Within PBE, SrPbHfTiO₆ [#47] (remark: doubtful: it includes the strain energy of another functional's geometry) is found to have an alloy formation enthalpy from the P4/mmm parent compounds Sr₂HfTiO₆ and Pb₂HfTiO₆ of -0.923 meV/atom.